Formula	System	Functional	Remark	Result
a-In-Ga-O (cation ratio In:Ga = 1:5)	O atom (bonded to 3 Ga at 1.84 to 1.95 Å) (the higher in coupling of 2 such), defect-free, quenched sample 7	HSE06 on r2SCAN geometries	such values missed their lab check; a learned potential made the glass	¹⁷O quadrupolar coupling constant C_Q 5.57 MHz
amorphous multicomponent oxide with In, Ga and Zn cations in a mole ratio of 3:1:1	O atom (bonded to 1 In and 2 Zn; 3.22 Å from the defect) at interstitial H (charge -1; as H on metal; nearest metals In at 1.9 Å, In at 1.9 Å, Ga at 3.2 Å, Ga at 3.3 Å and Ga at 3.3 Å)	r²SCAN	such values missed their lab check; a learned potential made the glass; usually not the lowest form at this charge	¹⁷O quadrupolar coupling constant C_Q 5.01 MHz; asymmetry η$_{Q}$ of the quadrupole coupling tensor 0.22
amorphous multicomponent oxide with In, Ga and Zn cations in a mole ratio of 3:2:1	O atom (neighbours Ga at 1.89 Å (which has 5 O), Ga at 1.96 Å (5 O), In at 2.33 Å (5 O), In at 2.64 Å (6 O); 2.73 Å from the defect) at interstitial H (charge -1; as H on metal; nearest metals In at 1.9 Å, In at 2.2 Å, In at 2.7 Å, In at 2.8 Å and Ga at 2.9 Å)	r²SCAN	such values missed their lab check; a learned potential made the glass; usually not the lowest form at this charge	¹⁷O quadrupolar coupling constant C_Q 3.59 MHz; asymmetry η$_{Q}$ of the quadrupole coupling tensor 0.48
a-Ga-Zn-O (cation ratio Ga:Zn = 5:1)	O atom (of a hydroxyl; neighbours Ga at 1.91 Å (which has 5 O), Zn at 1.91 Å (4 O); H at 0.977 Å; 0.98 Å from the defect) at interstitial H (charge -1; as a hydroxyl; nearest metals Ga at 2.3 Å, Zn at 2.4 Å, Ga at 2.6 Å, Ga at 3.1 Å and Zn at 3.2 Å)	HSE06 on r2SCAN geometries	such values missed their lab check; a learned potential made the glass; metals trap two of the electrons	¹⁷O quadrupolar coupling constant C_Q 8.10 MHz; asymmetry η$_{Q}$ of the quadrupole coupling tensor 0.33
a-In-Ga-O (cation ratio In:Ga = 2:1)	O atom (of a hydroxyl; neighbours In at 2.19 Å (which has 6 O), In at 2.34 Å (6 O), In at 2.49 Å (6 O); H at 0.979 Å; 0.98 Å from the defect) at interstitial H (charge +1; as a hydroxyl; nearest metals In at 2.5 Å, In at 2.7 Å, In at 2.7 Å, In at 2.8 Å and In at 2.9 Å)	LAK on r2SCAN geometries	such values missed their lab check; a learned potential made the glass	¹⁷O quadrupolar coupling constant C_Q -4.96 MHz; asymmetry η$_{Q}$ of the quadrupole coupling tensor 0.49
a-In-Ga-O (cation ratio In:Ga = 1:2)	O atom (bonded to 1 In and 2 Ga; 3.53 Å from the defect) at interstitial H (charge -1; as H on metal; nearest metals Ga at 1.7 Å, Ga at 1.9 Å, In at 3.3 Å, Ga at 3.4 Å and Ga at 3.4 Å)	HSE06 on r2SCAN geometries	such values missed their lab check; a learned potential made the glass; usually not the lowest form at this charge	¹⁷O quadrupolar coupling constant C_Q 5.18 MHz
amorphous multicomponent oxide with In, Ga and Zn cations in a mole ratio of 1:4:1	O atom (bonded to 2 Ga and 1 Zn at 1.83 to 1.96 Å), defect-free, quenched sample 4	HSE06 on r2SCAN geometries	such values missed their lab check; a learned potential made the glass	¹⁷O quadrupolar coupling constant C_Q 4.41 MHz
a-Ga-Zn-O (cation ratio Ga:Zn = 2:1)	O atom (bonded to 2 Ga and 1 Zn; 2.87 Å from the defect) at interstitial H (charge +1; as a hydroxyl; nearest metals Ga at 2.4 Å, Zn at 2.5 Å, Zn at 2.6 Å, Ga at 2.8 Å and Ga at 3.1 Å)	r²SCAN	such values missed their lab check; a learned potential made the glass	¹⁷O quadrupolar coupling constant C_Q 5.22 MHz; asymmetry η$_{Q}$ of the quadrupole coupling tensor 0.84